Simulation summary

Sc4As3Se [Cmmm], cell parameters taken from Sc4As3S by r²SCAN → calculated energy gap 0.00 eV
hexagonal ZnS, shear strain of +6.75% between the [0001] and [11-20] directions by PBEsol → calculated energy gap 2.03 eV [measured: unstrained ZnS (2H, P63mc): band gap = 3.91 eV (2 K, gap at Gamma)]
β-cristobalite SiO2 [I-42d] by optB88-vdW → frequency of the lowest Γ-point optical mode (negative values denote imaginary frequencies) 157.7 cm-1
Hf3NbCN3 [I4mm] by HSE06 → N(E) within ~0.2 eV of EF 0.217 states/eV per atom
InGa4BSb6 [P3m1] by PBEsol → Hill-averaged shear modulus GH 28.95 GPa, VRH Young's modulus 73.50 GPa, C11 92.01 GPa, C12 34.96 GPa, C13 28.18 GPa, C33 112.0 GPa
CaZnSi [I41md] by PBEsol → formation energy per atom -0.42 eV per atom
BaFBr [Pnma] by r²SCAN → D_calc 4.147 g/cc, average nearest-neighbor distance ⟨dNN⟩ 2.806 Å, lattice parameter a 7.614 Å, cell length b 4.548 Å, c-axis length 10.93 Å, ⟨dNN⟩ (F site, 3-fold coordination) 2.556 Å [measured: BaFBr (tetragonal, P4/nmm): density = 4.96 g/cm³]
V3NbRu2 [P4/mmm] by PET-OMAD-S (machine-learned potential) → Hill-averaged shear modulus GH 72.79 GPa, VRH Young's modulus 196.4 GPa, C11 308.8 GPa, C12 180.3 GPa, C13 160.7 GPa, C33 333.0 GPa
luzonite-type InGa3P4 by r²SCAN (remark: without LO-TO splitting) → highest phonon wavenumber at q = 0 (without LO–TO splitting) 368 cm-1
Au2Al3 [P-3m1] by LDA → calculated energy gap 0.00 eV
TiSn3S6Te2 [P3m1], -4.5% strain along [11-20], no Poisson relaxation by HSE06+D3(BJ) → calculated energy gap 0.00 eV
Hf2Pd2LiAg [Amm2] by WC → formation energy per atom -0.43 eV per atom
Ag2PbSnS2Se2 [C2] by r²SCAN (remark: doubtful) → conduction-band effective mass 0.54 m₀
TaPt3 [Fmmm] by r²SCAN → lattice parameter a 5.566 Å, cell length b 5.571 Å, c-axis length 8.041 Å, D_calc 20.41 g/cc, average nearest-neighbor distance ⟨dNN⟩ 2.783 Å, Ta–neighbour distance averaged over the 12 closest atoms 2.804 Å
Zn6Te5Se [Cm] by PET-MAD-S 1.6 (machine-learned potential) → Hill-averaged shear modulus GH 24.40 GPa, VRH Young's modulus 62.71 GPa, max. Γ phonon freq. (computed cell) 206.4 cm-1, Poisson's ratio (Hill) 0.285, isotropic aggregate VP 3.813 km s⁻¹, polycrystalline shear wave velocity 2.091 km s⁻¹
Rb2SrCd2O4 [C2/m] by MACE-MPA-0+D3(BJ) (machine-learned potential) → Hill-averaged shear modulus GH 22.73 GPa, VRH Young's modulus 58.19 GPa, Poisson's ratio (Hill) 0.280, isotropic aggregate VP 3.862 km s⁻¹, polycrystalline shear wave velocity 2.135 km s⁻¹, θD^el 259.8 K
zinc-blende MgSe [F-43m], shear strain of +2.4% between the [001] and [110] directions by HSE06 → calculated energy gap 3.57 eV [measured: unstrained MgSe (zincblende, F-43m): band gap = 4.0 eV]
Ca3N2 [P63/mmc] by r²SCAN → Hill-averaged shear modulus GH 32.73 GPa, VRH Young's modulus 85.27 GPa, C11 117.5 GPa, C12 70.95 GPa, C13 43.03 GPa
AgPbAsO4 [P-1] by HSE06 (remark: doubtful: it includes the strain energy of another functional's geometry) → formation energy per atom -1.08 eV per atom
CuNi2InSb [P3m1] by r²SCAN → ρλ along the c-axis 22.65 10⁻¹⁶ Ω m²
Ba2H3Br [P-3m1], shear strain of +3% between the [11-20] and [1-100] directions by PBEsol → ε(0) 10.9
Ca3Ti2O7 [I4/mmm] by rigid-ion Morse (force field) → V/N 12.0 Å³/atom
TaRh2In [Fm-3m] by PBEsol (remark: doubtful: the cell is unstable against strain in DFT) → C11 150.6 GPa, C12 257.2 GPa, C44 69.66 GPa
Pt2CuGa2 [P-3m1] by PBEsol → C33 265.2 GPa, C44 33.24 GPa, Poisson's ratio (Hill) 0.409, isotropic aggregate VP 4.045 km s⁻¹, polycrystalline shear wave velocity 1.588 km s⁻¹, θD^el 214.4 K
In6NP4As [R3], -1% biaxial strain in the (0001) plane by r²SCAN → frequency of the lowest Γ-point optical mode (negative values denote imaginary frequencies) 53.59 cm-1
Co2NiSi3P6 [C2] by r²SCAN → formation energy per atom -0.25 eV per atom
LiIrS2 [P63/mmc] by r²SCAN → conduction-band effective mass 0.45 m₀
Na3H2F [I4/mmm] by vdW-DF-cx → V/N 13.9 Å³/atom
V3Cr2W7 [Immm], +2.4% biaxial strain in the (100) plane by r²SCAN → distance from chromium to the furthest atom in its first coordination sphere 2.704 Å, lattice strain perpendicular to the (100) planes -2.258 %
TiAg5 [P4/mmm], cell parameters taken from ZrAg5 by HSE06 → N(E) within ~0.2 eV of EF 0.358 states/eV per atom, spin polarization near the Fermi level 8.50 %, highest spin magnetic moment among all atomic sites 1.212 μB
CaBeAsH [P3m1] by HLE16 → conduction-band effective mass 0.68 m₀
SnPbSi2O8 [Cmm2] by r²SCAN → harmonic average of the effective mass of holes over crystal directions 1.679 m₀